According to MS1, a Mo$_{\mathrm{Ta}}$ center in MgTiTa (P4/nmm, tetragonal) (site fraction 1/8) has a density of electronic states g(E) within roughly 0.4 eV on either side of the Fermi level of 0.919 states/eV per atom.

At the GGA-PBEsol level, Sn substituting for Al (8-fold site) in Ca3Ag2Al9 (C2/m) (1 in 18) shows a density of electronic states g(E) within roughly 0.4 eV on either side of the Fermi level of 0.323 states/eV per atom.